compound  space group  functional  result
BaO₄Sb₂  No. 12  the RPA on parting layers (on PBEsol's orbitals, with r2SCAN+rVV10's spacing and relaxation)  ACFDT-RPA exfoliation energy E_exf 10.5 meV/Å²
NaV3O8  P21/m  hybrid DFT (HSE06)  minimum site-exchange energy of two unlike atoms 2.63 eV